With DFT-r2SCAN, we obtain for TaW3 in Immm (-1.5% biaxial strain in the (100) plane) a volume of 16.1 A^3/atom.